Simulation summary

crystal, symmetry, functional, result
PdAu₂Zn₈, Imm2, DFT-r2SCAN, CIE 1976 lightness 87; CIE 1976 a* coordinate 1; CIELAB yellow-blue coordinate b* 0.00; CIELAB chroma 1
MgIrIn, Pmmm, DFT-r2SCAN, optical absorption per unit volume of a small spherical particle in water between 400 and 700 nm 27 μm²/μm³; optical absorption per unit volume of a small spherical particle in water between 700 and 1350 nm 14 μm²/μm³
NaTlCeF₆, P3̄1c, DFT-r2SCAN, n(Ce 4f) per atom summed over filled states 0.8; band center ε_4f − E_VBM of occupied Ce states -2.14 eV; n(F 2p) per atom summed over filled states 5.5; band center ε_2p − E_VBM of occupied F states -2.36 eV
Pt₂Cu₃Zn₄, C2/m, DFT-r2SCAN, g(EF) 0.25 per eV per atom
Mo4ZnGeC2, P-6m2, DFT-r2SCAN, principal component of the electric field gradient at the zinc site -6.30 ×10²¹ V/m²; ηQ(Zn) 0.00; Zn NQCC (absolute value) 18.6 MHz; position of the highest-frequency peak in the zinc NQR spectrum 5.58 MHz; principal component of the electric field gradient at the germanium site -13.8 ×10²¹ V/m²; ηQ(Ge) 0.00
NaLiLa₂S₄, Imma, DFT-r2SCAN, effective mass of electrons 0.64 mₑ
SrCoF4, Ama2, r2SCAN+U, average volume of strontium atoms by Bader partitioning 18.0 Å^3; average volume of cobalt atoms by Bader partitioning 8.9 Å^3; average volume of fluorine atoms by Bader partitioning 14.6 Å^3
dinickel phosphide, P6̄2m, DFT-r2SCAN, g(EF) 0.64 per eV per atom
SnTeSe, C2/m, r2SCAN+rVV10, stiffness coefficient c44 26.7 GPa; stiffness coefficient c55 19.7 GPa; stiffness coefficient c66 13.2 GPa; stiffness coefficient c15 -8.5 GPa; stiffness coefficient c25 -5.1 GPa; stiffness coefficient c35 -20.4 GPa
Y₂MgRu₂, P4/mbm, DFT-r2SCAN, avg. Im ε_inter for λ from 800 to 2500 nm 37
Fr₄HgAs₂, R3̄m, r2SCAN+rVV10 shifted to the HSE06 gap, static refractive index n(0) 2.48; high-frequency dielectric constant 6.14; n at 589 nm 3.20; long-wavelength birefringence 0.409; birefringence at 589 nm 0.705; direct optical absorption onset E_onset at 1 μm⁻¹ 1.91 eV
SrRh₂InSi, P4/nmm, DFT-r2SCAN, partial DOS of Sr 4d states at EF per eV and Sr atom 0.24; partial DOS of Rh 4d states at EF per eV and Rh atom 0.37; partial DOS of In 5s states at EF per eV and In atom 0.074; partial DOS of In 5p states at EF per eV and In atom 0.43; partial DOS of Si 3p states at EF per eV and Si atom 0.27
KSnS₄, P2₁/c, r2SCAN+rVV10 shifted to the HSE06 gap, calculated absorption edge offset above Eg 0.24 eV; direct optical absorption onset E_onset at 10 μm⁻¹ 3.20 eV; direct-transition absorption coefficient α(589 nm) 0.00 per μm; ideal PCE at 0.5 μm absorber thickness (direct transitions only) 11.2 %
Tl₂FeP₂O₆, C2/m, r2SCAN+U, hull distance 50 meV atom⁻¹; ρ 6.69 g/cm3; formation energy E_f calculated with spin–orbit coupling (SOC) -1.832 eV per atom
NbBeSi, Pnma, DFT-r2SCAN, ωp 4.16 eV; root mean square (RMS) electron velocity on the Fermi surface 4.87 ×10⁵ m/s; bulk resistivity × electron mean free path 14.6 ×10⁻¹⁶ Ω m²; minimum unscreened plasma frequency 3.27 eV; largest principal plasma frequency 4.66 eV; ρλ along the most favorable axis 12.1 ×10⁻¹⁶ Ω m²
Cu₃Rh₃Se₈, R3̄m, DFT-r2SCAN, "unscreened Drude plasma frequency ħω_p 2.27 eV; minimum principal-axis bare plasma energy ħω_p,min 1.90 eV; lowest-energy plasmon 19.49 eV; solar absorptivity of the opaque material 54 %; fraction of daylight transmitted by a 10-nm-thick film 30 %; spectral extent of optical hyperbolicity 0.00 eV"
Sr₄Zn₃F₁₄, P6̄2m, DFT-r2SCAN, hole effective mass in the ab plane 16 mₑ; mh* along c 12 mₑ
C10H8CoN2O6V2, P-1, r2SCAN+rVV10, largest sphere-integrated spin magnetisation 2.45 μ_B
LiNd₂HO₃, Immm, DFT-r2SCAN, Pugh ratio (K/G) 1.54; longitudinal acoustic velocity 6.23 km/s; transverse elastic wave velocity vt 3.68 km/s; vm 4.07 km/s; characteristic Debye temperature Θ 535 K; glass limit of κ_lat 1.5 W/mK
GePoO₄, I4₁/amd, r2SCAN shifted to the HSE06 gap + SOC, direct optical absorption onset E_onset at 1 μm⁻¹ 3.64 eV; calculated absorption edge offset above Eg 0.13 eV; direct optical absorption onset E_onset at 10 μm⁻¹ 3.73 eV; direct-transition absorption coefficient α(589 nm) 0.00 per μm; ideal PCE at 0.5 μm absorber thickness (direct transitions only) 0.7 %
Ni2Ga, C2/m, DFT-r2SCAN, ρλ product along the least favorable axis 20.7 ×10⁻¹⁶ Ω m²
KLiMn(CO₃)(PO₄), P2₁, r2SCAN+U, average volume of potassium atoms by Bader partitioning 20.1 Å^3; average volume of lithium atoms by Bader partitioning 3.4 Å^3; average volume of manganese atoms by Bader partitioning 9.1 Å^3; average volume of carbon atoms by Bader partitioning 3.5 Å^3; average volume of phosphorus atoms by Bader partitioning 2.8 Å^3; average volume of oxygen atoms by Bader partitioning 16.6 Å^3
KCaRhH6, F-43m, r2SCAN shifted to the HSE06 gap, direct optical absorption onset E_onset at 10 μm⁻¹ 5.01 eV; direct-transition absorption coefficient α(589 nm) 0.00 per μm; ideal PCE at 0.5 μm absorber thickness (direct transitions only) 0.0 %
RbK2VSe4, I-42m, r2SCAN+rVV10, hull distance 54 meV atom⁻¹; cohesive energy (E_coh) 3.51 eV per atom; ρ 3.51 g/cm3